Simulation summary

We ran r2SCAN+U on the V_{O}^{0} defect in GaCrO3 (C2/c) (oxygen chemical potential at its upper limit) and found that its defect formation enthalpy ΔHf is 4.8 eV. We ran HSE on orthorhombic CaZrO3 (Pnma) and found that its calculated band gap is 5.6 eV.